| Formula | Space group | Case | Theory | Result |
|---|---|---|---|---|
| B4C | Cm | N on C's site, on the 2a site with 4 B neighbours at a mean 1.56 Å | DD-RSH-CAM | distance from the N atom to its nearest neighbour, B (charge +1) 1.39 Å; displacement of the N atom from the lattice site (charge +1) 0.02 Å; distance from the N atom to its nearest neighbour, B (charge -1) 1.40 Å; displacement of the N atom from the lattice site (charge -1) 0.63 Å |
| cubic BAs | F-43m | interstitial N | DD-RSH-CAM | distance from the N atom to its nearest neighbour, B (charge +1) 1.37 Å; distance from the N atom to its nearest neighbour, B (charge 0) 1.39 Å; distance from the N atom to its nearest neighbour, B (charge -1) 1.38 Å |